{"formula": "cubic zirconium oxide", "xc": "SevenNet-l3i5 (machine-learned potential)", "elastic Debye temperature [K]": 585.3}
{"formula": "ordered In0.75Al0.25N", "sg": "P3m1, No. 156", "xc": "DFT-PBEsol", "elastic Debye temperature [K]": 430.5}